First-principles data

| Compound | Case | Functional | Result |
|---|---|---|---|
| second intermediate in the aqueous cleavage of the Ge-Ge bond of Ge(GeH3)(OH)2-GeH3 (a cluster model of germanium) by HF2⁻ | 4 further explicit waters, etchant at 1 mol/L, associative path; at this point: with the bond broken and a new group on the center | B3LYP-D4/C-PCM | Ge–Ge distance to the leaving group 4.108 Å; Ge–F distance to the incoming group 1.793 Å; angle of the new bond relative to the bond to the leaving group 148 deg |
| first transition state in the aqueous cleavage of the Ge-Ge bond of Ge(OH)F2-GeH3 (a cluster model of germanium) by HF | 3 further explicit waters, etchant at 1 mol/L, associative path; at this point: Ge-F forms and H transfer | B3LYP-D4/C-PCM | Ge–Ge distance to the leaving group 2.439 Å; imaginary-mode frequency ν$_i$ (magnitude) 154 1/cm; r(Ge–F, forming) 2.378 Å; attack angle relative to the bond to the leaving group 81 deg |
| TS2 for aqueous cleavage of the Ge-Ge bond of GeH(OH)$_2$-GeH$_3$ (germanium cluster model) by NH$_2$O⁻ | 3 further explicit waters, etchant at 1 mol/L, associative path; at this point: Ge-Ge breaks | B3LYP-D4/C-PCM | Ge–Ge distance to the leaving group 3.197 Å; imaginary-mode frequency ν$_i$ (magnitude) 96 1/cm |
| second transition state in the aqueous cleavage of the Ge-Ge bond of GeH3-GeH3 (a cluster model of germanium) by NH2O⁻ | 3 further explicit waters, etchant at 1 mol/L, direct path with no adduct; at this point: Ge-O forms and H transfer | B3LYP-D4/C-PCM | Ge–Ge distance to the leaving group 4.395 Å; imaginary-mode frequency ν$_i$ (magnitude) 1358 1/cm; r(Ge–O, forming) 2.255 Å; attack angle relative to the bond to the leaving group 42 deg |